First-principles data

We ran DFT-LDA on Ti incorporated on the Nb sublattice (14-fold site) in Nb6CP2 (space group C2/m, no. 12) (substitution level 1/18) (remark: doubtful: it includes the strain energy of another functional's geometry) and found that its substitution energy is -0.45 eV.
We ran DFT (PBEsol) on N substituting for S (site 3 of 4) in LiMoS2 (space group P-1) (1 in 24) and found that its substitution energy is 2.22 eV.
We ran HSE06 hybrid DFT on Au incorporated on the Ag sublattice in Ba-Mg-Ag-Zn compound BaMg2AgZn (space group I4mm, no. 107) (substitution level 1/9) and found that its substitution energy is -0.96 eV.
When Hg incorporated on the Ag sublattice in silver manganese fluoride Ag2MnF5 (space group C2/c, no. 15) (substitution level 1/8) is calculated with DFT-LDA (remark: doubtful: it includes the strain energy of another functional's geometry), the substitution energy is 0.02 eV.
We ran PET-OMAD-S (machine-learned potential) on Br incorporated on the Te sublattice (site 3 of 3) in magnesium zinc telluride MgZn2Te3 (space group Cc, no. 9) (substitution level 1/18) and found that its substitution energy is -0.19 eV.
When Ta incorporated on the Nb sublattice in Ti-Nb-Mo compound TiNb2Mo3 (space group P4/mmm, no. 123) (substitution level 1/8) is calculated with PET-OMat-S (machine-learned potential), the substitution energy is -0.17 eV.
When Cd incorporated on the Cu sublattice in delafossite CuYO2 (space group R-3m, no. 166) (substitution level 1/7) is calculated with DFT-LDA (remark: doubtful: it includes the strain energy of another functional's geometry), the substitution energy is 1.08 eV.
We ran vdW-DF-C09 on Sb incorporated on the P sublattice in cristobalite-type PNO (space group I212121, no. 24) (substitution level 1/12) (remark: doubtful: it includes the strain energy of another functional's geometry) and found that its substitution energy is 4.11 eV.
When Pb incorporated on the Al sublattice in AlGa4AsSb4 (space group R3m, no. 160) (substitution level 1/4) is calculated with HSE06 hybrid DFT, the substitution energy is 1.57 eV.
When Pt substituting for In in α′-Ag3In (space group Pm-3m) (1 in 8) is calculated with SG4 (remark: doubtful), the substitution energy is 0.22 eV.
When Cd substituting for In (site 6 of 7) in In7P4As2Sb (space group Imm2) (1 in 14) is calculated with PET-OMat-S (machine-learned potential), the substitution energy is 0.66 eV.
We ran DFT (PBEsol) on Hf incorporated on the Mo sublattice in ordered W0.5Mo0.5Si (space group P4mm, no. 99) (substitution level 1/8) and found that its substitution energy is 0.59 eV.
When Sn substituting for Tl (10-fold site) in Sr5Tl3 (space group Fmmm) (1 in 12) is calculated with r2SCAN meta-GGA, the substitution energy is -0.88 eV.
When Cl incorporated on the F sublattice (site 1 of 6) in palladium silver fluoride PdAgF6 (space group P-1, no. 2) (substitution level 1/36) is calculated with DFT (PBEsol), the substitution energy is 1.05 eV.
We ran r²SCAN+D3(BJ)-ATM on Ti incorporated on the vanadium sublattice in strontium vanadium nitride Sr2VN3 (space group C2/c, no. 15) (substitution level 1/4) (remark: doubtful: it includes the strain energy of another functional's geometry) and found that its substitution energy is 1.25 eV.
When Ag incorporated on the Hg sublattice in ordered Hg0.5Zn0.5O (space group I-42d, no. 122) (substitution level 1/8) is calculated with MACE-MPA-0+D3(BJ) (machine-learned potential), the substitution energy is 0.96 eV.
When Mo incorporated on the Hf sublattice in AlB2-type hafnium diboride (space group P6/mmm, no. 191) (substitution level 1/8) is calculated with HSE06 hybrid DFT, the substitution energy is 2.43 eV.
We ran AM05 on In substituting for Ni in NiWO4 (space group P2/c) (1 in 4) (remark: not the ground state; doubtful: it includes the strain energy of another functional's geometry) and found that its substitution energy is -1.49 eV.
When Ga incorporated on the Si sublattice in Co2Pt2SiGe (space group P4mm, no. 99) (substitution level 1/4) is calculated with r²SCAN+rVV10, the substitution energy is 0.57 eV.
When Bi incorporated on the Pb sublattice (site 3 of 4) in Pb8S6SeTe (space group P2/m, no. 10) (substitution level 1/16) is calculated with BLYP (remark: doubtful: it includes the strain energy of another functional's geometry), the substitution energy is 1.25 eV.
When Co incorporated on the Hf sublattice in dihafnium sulfide (space group P63/mmc, no. 194) (substitution level 1/16) is calculated with r²SCAN+rVV10 (remark: doubtful: it includes the strain energy of another functional's geometry), the substitution energy is 1.80 eV.
When P incorporated on the Se sublattice (site 2 of 2) in Ge3Se2Te (space group P3m1, no. 156) (substitution level 1/8) is calculated with rVV10, the substitution energy is 1.12 eV.
We ran optB88-vdW on Ag substituting for Au in Ca4AuGa3 (space group Pmm2) (1 in 4) (remark: doubtful: it includes the strain energy of another functional's geometry) and found that its substitution energy is 1.06 eV.
When Au incorporated on the Si sublattice in SrSi2-type barium disilicide (substitution level 1/16) is calculated with DFT (PBEsol) (remark: doubtful), the substitution energy is -0.86 eV.
When Pb incorporated on the Sn sublattice (8-fold site) in La-Rh-Ag-Sn compound La2Rh4AgSn3 (space group C222, no. 21) (substitution level 1/9) is calculated with DFT (PBEsol), the substitution energy is 0.73 eV.
When Te incorporated on the Se sublattice (site 1 of 2) in Sc3SbSe2 (space group C2/c, no. 15) (substitution level 1/12) is calculated with DFT (PBEsol), the substitution energy is 0.97 eV.
We ran HSE06 hybrid DFT on P incorporated on the As sublattice (next to 3 Al and 1 In) in Al4In2As3Sb3 (space group P1, no. 1) (substitution level 1/6) and found that its substitution energy is 0.07 eV.
When I incorporated on the Te sublattice in rubidium gold telluride RbAuTe (space group P63/mmc, no. 194) (substitution level 1/8) is calculated with MACE-MPA-0+D3(BJ) (machine-learned potential), the substitution energy is -0.17 eV.
When Sb incorporated on the Bi sublattice in zirconium bismuth arsenide Zr2BiAs (space group P63/mmc, no. 194) (substitution level 1/8) is calculated with optB88-vdW (remark: doubtful: it includes the strain energy of another functional's geometry), the substitution energy is -0.59 eV.
When Cd incorporated on the Nb sublattice (12-fold site) in niobium boride Nb3B2 (space group P4/mbm, no. 127) (substitution level 1/18) is calculated with WC (remark: doubtful: it includes the strain energy of another functional's geometry), the substitution energy is 1.96 eV.
When Sb substituting for Ge (site 2 of 13) in Ge13SiC2 (space group P1) (1 in 26) is calculated with DFT-LDA (remark: doubtful: it includes the strain energy of another functional's geometry), the substitution energy is 0.44 eV.
We ran optB88-vdW on Ag incorporated on the Zn sublattice in zinc-blende ZnO (substitution level 1/16) (remark: doubtful: it includes the strain energy of another functional's geometry) and found that its substitution energy is 3.90 eV.